Computed values

bare Ru(0001) slab, surface Ru atom (bonded to 9 Ru, and to Mo of the adsorbate; level with the adsorbate-free surface's top heavy atom) beside the adsorbed product of the step MoCl5 → MoCl4* + Cl*, coverage 0.99 per nm²; r2SCAN+rVV10 (remark: the product may have lower forms); smallest bonded Ru–Ru distance 2.62 Å; maximum Ru–Ru bond length 2.74 Å; surface–adsorbate Ru–Mo bond length 2.18 Å